Simulation summary

scalar-relativistic r²SCAN gives a pair of neutral Cl and Ge atoms in vacuum (energetically lowest electronic state obtained) an E(HOMO) at a distance of 0.2 Å of -4.41 eV, an E(HOMO) at a distance of 0.25 Å of -4.43 eV, an E(HOMO) at a distance of 0.3 Å of -4.43 eV, an E(HOMO) at a distance of 0.35 Å of -4.60 eV, an E(HOMO) at a distance of 0.4 Å of -3.73 eV and an E(HOMO) at a distance of 0.45 Å of -2.87 eV.
scalar-relativistic r²SCAN predicts that a pair of neutral Y and Ta atoms in vacuum (energetically lowest electronic state obtained) has an E(HOMO) at a distance of 1.4 Å of -3.73 eV, an E(HOMO) at a distance of 1.5 Å of -3.58 eV, an E(HOMO) at a distance of 1.6 Å of -3.28 eV, an E(HOMO) at a distance of 1.8 Å of -2.85 eV, an E(HOMO) at a distance of 2 Å of -3.42 eV and an E(HOMO) at a distance of 2.2 Å of -3.22 eV.
scalar-relativistic r²SCAN predicts that a pair of neutral Na and Mo atoms in vacuum (energetically lowest electronic state obtained) has an E(HOMO) at a distance of 1.1 Å of -3.81 eV, an E(HOMO) at a distance of 1.2 Å of -3.29 eV, an E(HOMO) at a distance of 1.3 Å of -2.98 eV, an E(HOMO) at a distance of 1.4 Å of -2.92 eV, an E(HOMO) at a distance of 1.5 Å of -3.12 eV and an E(HOMO) at a distance of 1.6 Å of -3.69 eV.
scalar-relativistic r²SCAN gives a pair of neutral Sr and Sn atoms in vacuum (energetically lowest electronic state obtained) an E(HOMO) at a distance of 2.2 Å of -3.46 eV, an E(HOMO) at a distance of 2.4 Å of -3.08 eV, an E(HOMO) at a distance of 2.6 Å of -3.59 eV and an E(HOMO) at a distance of 2.8 Å of -3.72 eV.